Computed values

Crystal  Space group  Case  Functional  Remark  Chlorine adsorption energy ΔE_ads per adatom (referenced to ½ Cl2, negative if favorable, without zero-point correction) [eV]
cubic AlNi  Pm-3m, No. 221  free-standing 1.07 nm thick (111) film, 13 atomic layers, both faces Al-terminated, with 7.1 Cl atoms/nm² adsorbed in an ordered layer on the top face  RPBE on rescaled r2SCAN geometries  not checked against measurements  -2.14
Al3Sc  Pm-3m  free-standing 1.18 nm thick (111) film, 5 atomic layers, with 3.5 Cl atoms/nm² adsorbed in an ordered layer on the top face  PBEsol on rescaled r2SCAN geometries  not checked against measurements  -2.45
cubic Rh  Fm-3m, No. 225  free-standing 0.76 nm thick (100) film, 4 atomic layers, with 6.9 Cl atoms/nm² adsorbed in an ordered layer on the top face  r²SCAN  not checked against measurements; for the clean film: magnetic here, unlike the bulk, perhaps spuriously  -2.26